rhombohedral ordered Hf₀.₅Ti₀.₅C [No. 166], -2.25% biaxial strain in the (0001) plane, other dimensions held / PBE / DOS near EF (about ±0.2 eV): 0.147 states/eV per atom / total energy per atom referenced to zero strain: 23.14 meV per atom / half-trace of the in-plane stress tensor (compression negative): -14.73 GPa
TiC [Fm-3m], on the lattice of HfC / MACE-MPA-0 (machine-learned potential) (remark: without LO-TO splitting) / top zone-centre optical mode: 157 1/cm